Calculated properties

Compound  Space group  System  Functional  Result
cubic boron phosphide  F4̄3m, no. 216  Ga_P at the B core of the 30° Shockley partial dislocation, Burgers vector 1/6⟨112⟩, line along ⟨110⟩, glide plane (111), core structure: glide set, with its core atoms paired along the line, one defect per 12.8 Å of line  r²SCAN  distance from Ga to its nearest atom (at the core, charge 0) 2.07 Å; Löwdin charge of Ga (at the core, charge 0) 0.34 e; distance of its best site from the core's centre (charge 0) 1.7 Å; excess Voronoi volume of its best site in the clean core (charge 0) 11.2 %
Ta  Im-3m  Ga on Ta's site at the ⟨100⟩ edge dislocation, Burgers vector ⟨100⟩, line along ⟨011⟩, glide plane (011), one defect per 9.3 Å of line  GGA-PBEsol  distance from Ga to its nearest atom (in the bulk) 2.85 Å; Löwdin charge of Ga (in the bulk) -0.78 e